[r2SCAN+rVV10, Reuss's bound at 300 K] ZnGaAsS in R3m: Reuss bulk modulus at 300 K by r2SCAN with dispersion forces = 74.2 GPa
[Boltzmann equation in r2SCAN] Ba2ZnWO6 in Fm-3m, temperature: 300: mean lattice thermal conductivity at 300 K by the Boltzmann equation in r2SCAN = 4.70 W/(m K), lattice thermal conductivity in r2SCAN at 300 K in the worst direction = 4.70 W/(m K), ratio of the best direction's lattice thermal conductivity to the worst's at 300 K by the Boltzmann equation in r2SCAN = 1.00, mean width of the phonons, as a share of their frequency, at 300 K by the Boltzmann equation in r2SCAN = 2.20 %, share of the lattice thermal conductivity that is tunnelling between modes at 300 K by the Boltzmann equation in r2SCAN = 6.67 %
[Boltzmann equation in r2SCAN] La2MoO6 in I41/acd: share of the lattice thermal conductivity that is tunnelling between modes at 300 K by the Boltzmann equation in r2SCAN = 17.79 %, ratio of the lattice thermal conductivity in r2SCAN at 300 K in the best direction to that in the worst = 1.43, lattice thermal conductivity in r2SCAN at 300 K in the worst direction = 2.41 W/(m K), mean width of the phonons, as a share of their frequency, in r2SCAN at 300 K = 3.1 %, mean lattice thermal conductivity at 300 K by the Boltzmann equation in r2SCAN = 3.10 W/(m K)
[Meep, on r2SCAN] Fe4Co5 in I4/mmm: contrast of the mask's dense lines = 94.3 %, mask's difference in best focus between two pitches = 12.8 nm